DFT results

Within rev-vdW-DF2, Al(CH3CH(CH2)CH3)(acac) adsorbed on Al/Ni-terminated NiAl(110) (acac: acetylacetonate) is found to have a d(Al_ads–Ni_surf), shortest of 2.42 Å, a shortest adsorbate-surface Al-Al bond length of 3.11 Å, an intra-adsorbate Al–C bond length of 1.98 Å, a d_max(C-C) within the adsorbate of 1.53 Å, an intra-adsorbate Al–O bond length of 1.86 Å and an intra-adsorbate C–O bond length of 1.30 Å.